Calculated properties

* ZnTe (F-43m), Ir on Zn's site: r²SCAN+rVV10 distance from the Ir atom to its nearest neighbour, Te (charge +2) 2.57 Å, displacement of the Ir atom from the lattice site (charge +2) 0.00 Å, distance from the Ir atom to its nearest neighbour, Te (charge -1) 2.59 Å, displacement of the Ir atom from the lattice site (charge -1) 0.25 Å, distance from the Ir atom to its nearest neighbour, Te (charge -2) 2.56 Å, displacement of the Ir atom from the lattice site (charge -2) 0.15 Å